1. Mg2HgZnTe2S2 (space group Fmm2): vdW-DF2 highest zone-center phonon frequency of the computed cell 305.6 cm^-1, alloy formation enthalpy from the I-42m parent compounds Mg₂HgZnS₄ and Mg₂HgZnTe₄ 38.19 meV/atom
2. monoclinic Zn₂CdSeS₂ (space group Cc): DFT-r2SCAN highest zone-center phonon frequency of the computed cell 316.3 cm^-1, alloy formation enthalpy from the Cc parent compounds CdZn₂Se₃ and CdZn₂S₃ 4.506 meV/atom
3. Al2S3 (space group Cc): DFT-HSE06 highest zone-center phonon frequency of the computed cell 510.1 cm^-1
4. orthorhombic GaAgZr (space group Amm2): SevenNet-l3i5 (machine-learned potential) highest zone-center phonon frequency of the computed cell 199.2 cm^-1
5. Pb2SeS (space group P4mm): rev-vdW-DF2 highest zone-center phonon frequency of the computed cell 197.4 cm^-1
6. rhombohedral RbCsHBr (space group R3m): DFT-r2SCAN highest zone-center phonon frequency of the computed cell 529.9 cm^-1
7. KAgZn3S2O2 (space group Cm): DFT-PBEsol highest zone-center phonon frequency of the computed cell 533.9 cm^-1
8. triclinic ordered Hf₀.₅Zr₀.₂₅Ti₀.₂₅SSe (space group P1): rVV10 highest zone-center phonon frequency of the computed cell 302.5 cm^-1
9. rhombohedral AlCdSbSe (space group R3m): DFT-r2SCAN highest zone-center phonon frequency of the computed cell 340.7 cm^-1
10. gallium(III) antimonide: DFT-PBEsol highest zone-center phonon frequency of the computed cell 215.2 cm^-1
11. trigonal ThNa₂Br₃Cl₃ (space group P31m): DFT (LDA) highest zone-center phonon frequency of the computed cell 271.2 cm^-1
12. ScF3 (space group Pm-3m): PET-OMat-S (machine-learned potential) highest zone-center phonon frequency of the computed cell 623.1 cm^-1
13. monoclinic Ag₂Na₄Rb₂S₃O (space group Pm): DFT-r2SCAN highest zone-center phonon frequency of the computed cell 554.6 cm^-1
14. orthorhombic AgCu₃Sr₂Te₄ (space group C222): DFT-PBEsol highest zone-center phonon frequency of the computed cell 159.8 cm^-1
15. Sr3Ca5As4 (space group C2): PET-OMat-S (machine-learned potential) highest zone-center phonon frequency of the computed cell 210.5 cm^-1, alloy formation enthalpy from the I4/mmm parent compounds Sr₂As and Ca₂As 39.62 meV/atom
16. orthorhombic ordered Al₀.₅Ga₀.₅As₀.₂₅Sb₀.₇₅ (space group Pmm2): DFT (LDA) highest zone-center phonon frequency of the computed cell 342.3 cm^-1
17. orthorhombic InScO₃ (space group Pna2₁): r2SCAN+D3(BJ)-ATM highest zone-center phonon frequency of the computed cell 636.4 cm^-1
18. Si9Ge3N16 (space group P1): DFT-PBEsol highest zone-center phonon frequency of the computed cell 1007 cm^-1, alloy formation enthalpy from the P31c parent compounds Si₃N₄ and Ge₃N₄ 3.401 meV/atom
19. CuIn2Sn2 (space group Fmm2): PET-OMAD-S (machine-learned potential) highest zone-center phonon frequency of the computed cell 139.2 cm^-1
20. cubic BiAgFr₂Br₆ (space group Fm-3m): DFT-PBEsol highest zone-center phonon frequency of the computed cell 172.3 cm^-1, Voigt-Reuss-Hill Poisson ratio ν_VRH 0.337, isotropic aggregate VP 2.614 km/s, aggregate shear-wave velocity VS 1.296 km/s, elastic Debye temperature θD 132.1 K
21. monoclinic ZrYAs₂ (space group C2/m): PET-MAD-S 1.6 (machine-learned potential) highest zone-center phonon frequency of the computed cell 223.7 cm^-1
22. monoclinic ZrCaGeO₅ (space group C2/c): DFT-r2SCAN highest zone-center phonon frequency of the computed cell 856.6 cm^-1
23. YAlO3 (space group P63cm): MACE-MPA-0 (machine-learned potential) highest zone-center phonon frequency of the computed cell 826.6 cm^-1
24. triclinic Ag₃LiCs₂Cl₄I₂ (space group P1): DFT-r2SCAN highest zone-center phonon frequency of the computed cell 437.3 cm^-1, alloy formation enthalpy from the P21/m parent compounds CsLi₂Cl₂I and CsAg₂Cl₂I 5.894 meV/atom
25. Ba7CaO8 (space group P-6m2): PET-OMat-S+D3(BJ) (machine-learned potential) highest zone-center phonon frequency of the computed cell 439.1 cm^-1
26. orthorhombic Y₂S₂Te (space group Immm): DFT-HSE06 highest zone-center phonon frequency of the computed cell 317.9 cm^-1
27. RbPbSbBr5Cl (space group P1): PET-MAD-S 1.6 (machine-learned potential) highest zone-center phonon frequency of the computed cell 197.3 cm^-1, alloy formation enthalpy from the P312 parent compounds RbPbSbCl₆ and RbPbSbBr₆ -0.937 meV/atom
28. monoclinic TiRbKF₄Cl₂ (space group Cm): r2SCAN+D3(BJ)-ATM highest zone-center phonon frequency of the computed cell 599.3 cm^-1
29. monoclinic Cd₂Ba₃Sb₄ (space group C2/m): PET-OMat-S (machine-learned potential) highest zone-center phonon frequency of the computed cell 163.4 cm^-1
30. MnZn3Te4 (space group P-42m), +0.8% biaxial strain in the (110) plane: DFT-r2SCAN highest zone-center phonon frequency of the computed cell 207.7 cm^-1, max. atomic spin moment ms 4.488 Bohr magnetons, strain energy 1.001 meV/atom, half-trace of the in-plane stress tensor (compression negative) 0.683 GPa
31. orthorhombic RhCuScSi₂ (space group F222): PET-OMat-S (machine-learned potential) highest zone-center phonon frequency of the computed cell 480.9 cm^-1, alloy formation enthalpy from the I4/mmm parent compounds ScRh₂Si₂ and ScCu₂Si₂ 35.36 meV/atom
32. triclinic CdRbSbBr₃Cl₃ (space group P1): DFT-r2SCAN highest zone-center phonon frequency of the computed cell 228.0 cm^-1, alloy formation enthalpy from the P312 parent compounds RbCdSbCl₆ and RbCdSbBr₆ -1.048 meV/atom